Computed values

BaSrTi2O6 (space group P4mm), neutral Ti vacancy (5-fold site), 30-atom cell / PBE (remark: doubtful: the moment doesn't fit the electron count, so bands are partly filled on this k-mesh) / net spin moment of the cell 3.874 μB / largest spin moment on one atom 0.541 μB
NbV2MoO6 (space group R3), Ti substituting for Nb, 1 in 4 / PBEsol (remark: doubtful) / net spin moment of the cell 11 μB / largest spin moment on one atom 1.588 μB
Cs3P2Cl9 (space group P-3m1), neutral V_P, supercell of 28 atoms / LDA (remark: doubtful) / net spin moment of the cell 0.966 μB
Ag2PbO2 (space group C2/c), N substituting for O, 25% N / PW91 (remark: doubtful: the moment doesn't fit the electron count, so bands are partly filled on this k-mesh) / net spin moment of the cell 0.811 μB / largest spin moment on one atom 0.389 μB
Cu2CoSnS4 (space group I-42m), neutral V_Sn, supercell of 32 atoms / PBEsol (remark: doubtful: the moment doesn't fit the electron count, so bands are partly filled on this k-mesh) / net spin moment of the cell 2.329 μB / largest spin moment on one atom 1.687 μB
Li2ZnGeO4 (space group Pc), N substituting for O (site 3 of 4), 6.25% N / PBEsol / net spin moment of the cell 0.998 μB / largest spin moment on one atom 0.525 μB
GeSb2Se2Te2, Bi_Te (site 1 of 2) in a sheet, 1 in every 8 substituted / r2SCAN+rVV10 (remark: doubtful) / net spin moment of the cell 0.995 μB
ordered MoSSe0.5Te0.5 (space group P3m1), neutral V_Se, supercell of 24 atoms / r2SCAN+D3(BJ) (remark: doubtful) / net spin moment of the cell 0.125 μB / largest spin moment on one atom 0.048 μB